HSE06 predicts that trigonal lithium actinium arsenide (Li3AcAs2) (#164) has a calculated band gap of 1.11 eV.
PBE0 gives orthorhombic K4Li2AlGaP4 (#23) a calculated smallest direct gap of 3.302 eV.
WC predicts that orthorhombic niobium iridium silicide (NbIrSi) (#62) has a density of states within about 0.4 eV of the Fermi level of 0.397 states/eV per atom.
GAM predicts that Ga2Sc4N3P3 (P3m1) has a hole mass (harmonic mean over directions) of 0.406 m_e.
optB88-vdW predicts that CBrN (I4mm) has a mean electron effective mass of 0.73 electron masses.
PBEsol gives YTi2S4I (P4/mmm) (-3% biaxial strain in the (001) plane) a density of states within about 0.2 eV of the Fermi level of 0.551 states/eV per atom, an energy relative to the unstrained cell of 34.53 meV/atom and a mean in-plane stress, positive in tension of -7.532 GPa.
PBEsol predicts that orthorhombic HfTeF2 (#59) has a volume of 15.0 Å³ per atom.
GFN1-xTB (tight binding) gives hexagonal zirconium tungsten molybdenum sulfide (ZrWMo2S8) (#187) (remark: doubtful: it relaxed to a cell whose proportions differ from the given one's by over 8%) an elastic constant C33 of 80.59 GPa, an elastic constant C44 of 7.37 GPa and a Poisson's ratio (Hill average) of 0.315.